Calculated properties

When Li2SnO3 (space group Cmmm) is calculated with DFT-HSE06, the computed E<sub>gap</sub> is 4.10 eV. We ran DFT-HSE06 on VCrB (space group Ima2, orthorhombic) (remark: doubtful: the cell and its end members may not have kept one structure) and found that its ΔE<sub>mix</sub> vs. I4/mcm Cr<sub>2</sub>B and I4/mcm V<sub>2</sub>B is -23.25 meV per atom. We ran DFT-PBEsol on ZnGaAlS<sub>4</sub> (space group I-4, tetragonal) and found that its lowest zone-center optical phonon frequency (negative if imaginary) is 105.9 cm^-1, its average lattice thermal conductivity at room temperature is 11.82 W m⁻¹ K⁻¹, its lattice thermal conductivity perpendicular to the c axis at room temperature is 10.67 W m⁻¹ K⁻¹, its κ<sub>L</sub> along the c axis at room temperature is 14.11 W m⁻¹ K⁻¹ and its mean κ<sub>lat</sub> of the monoisotopic crystal at room temperature is 12.14 W m⁻¹ K⁻¹. When SrNbNO2 (space group I4cm) (-0.5% uniaxial strain along [110]) is calculated with DFT-PBEsol (remark: without LO-TO splitting), the highest-frequency Γ mode without LO–TO splitting is 903 cm^-1. We ran HSEsol on Ti2CuGe (space group P4/mmm) (-1% biaxial strain in the (001) plane) and found that its lowest zone-center optical phonon frequency (negative if imaginary) is 135.3 cm^-1. We ran DFT-PBEsol on lithium telluride (space group P4/nmm, tetragonal) and found that its lowest zone-center optical phonon frequency (negative if imaginary) is 70.34 cm^-1. When Rb<sub>5</sub>K<sub>3</sub>S<sub>4</sub> (space group Pm, monoclinic) is calculated with PET-MAD-S 1.6 (machine-learned potential) (remark: without LO-TO splitting), the highest-frequency Γ mode without LO–TO splitting is 202 cm^-1. When In3Al4As7 (space group R3m) is calculated with r2SCAN+rVV10+SOC, the average volume per atom is 24.9 Å³/atom. We ran DFT-PBEsol on Mo<sub>5</sub>Al (space group Cmmm, orthorhombic) and found that its lowest zone-center optical phonon frequency (negative if imaginary) is 115.4 cm^-1, its electron-phonon mass enhancement parameter λ is 0.656 and its mean free path of electrons at room temperature is 3.076 nm. We ran rVV10 on tantalum dioxide (space group P-3m1, trigonal) and found that its DOS near E<sub>F</sub> (about ±0.2 eV) is 0.772 states/eV per atom and its mean carrier speed at the Fermi energy is 2.899 10⁵ m/s. We ran DFT-HSE06 on Ag<sub>2</sub>HgSnTeSe<sub>3</sub> (space group Cm, monoclinic) (remark: doubtful: the gap is so narrow that the bands may be inverted) and found that its reciprocal of the direction-averaged inverse hole effective mass is 0.108 m₀. When ZnSb<sub>2</sub> (space group I4<sub>1</sub>22, tetragonal) (constrained to the CdSb<sub>2</sub> lattice) is calculated with optB88-vdW, the DOS near E<sub>F</sub> (about ±0.2 eV) is 0.264 states/eV per atom.